DFT results

Cu₂Mg₂Sr₃As₄ (P3̄m1, trigonal); GGA-PBEsol; elastic constant C13: 29.11 GPa; elastic constant C33: 89.55 GPa; elastic constant C44: 40.85 GPa; Poisson's ratio (Hill average): 0.212; longitudinal speed of sound in a polycrystal: 4.839 km/s; transverse speed of sound in a polycrystal: 2.926 km/s
Bi2O2BrI (P4mm); PBEsol+D3(BJ) (remark: doubtful: it relaxed to a cell whose proportions differ from the given one's by over 8%); elastic constant C13: 38.01 GPa; elastic constant C33: 49.68 GPa; elastic constant C44: 31.56 GPa; Poisson's ratio (Hill average): 0.261
Zn₂AgRu (P4/mmm, tetragonal); HSE; elastic constant C13: 121.7 GPa; elastic constant C33: 194.1 GPa; elastic constant C44: 102.0 GPa; Poisson's ratio (Hill average): 0.292; longitudinal speed of sound in a polycrystal: 5.001 km/s; transverse speed of sound in a polycrystal: 2.711 km/s
Ir₂RuW (I4̄m2, tetragonal); GGA-PBEsol; elastic constant C13: 254.1 GPa; elastic constant C33: 598.4 GPa; elastic constant C44: 266.3 GPa; Poisson's ratio (Hill average): 0.253; longitudinal speed of sound in a polycrystal: 5.798 km/s; transverse speed of sound in a polycrystal: 3.335 km/s
Ge₆SSeTe₄ (P3m1, trigonal); rVV10; elastic constant C13: 22.01 GPa; elastic constant C33: 36.55 GPa; elastic constant C44: 20.50 GPa; Poisson's ratio (Hill average): 0.272
AlHg₂NaS₄ (I4̄2m, tetragonal); GGA-PBEsol; elastic constant C13: 44.15 GPa; elastic constant C33: 48.41 GPa; elastic constant C44: 22.18 GPa; Poisson's ratio (Hill average): 0.365; longitudinal speed of sound in a polycrystal: 3.702 km/s; transverse speed of sound in a polycrystal: 1.705 km/s
Co₈W (I4/mmm, tetragonal); GGA-PBEsol; elastic constant C13: 210.7 GPa; elastic constant C33: 360.5 GPa; elastic constant C44: 180.5 GPa; largest spin moment on one atom: 1.280 μB; Poisson's ratio (Hill average): 0.290; longitudinal speed of sound in a polycrystal: 6.148 km/s
Zr2Ru (I4/mmm); GGA-PBEsol; elastic constant C13: 99.17 GPa; elastic constant C33: 217.0 GPa; elastic constant C44: 66.48 GPa; Drude plasma energy (mean over directions): 4.668 eV; Drude plasma energy (in the basal plane): 5.241 eV; Drude plasma energy (along c): 3.231 eV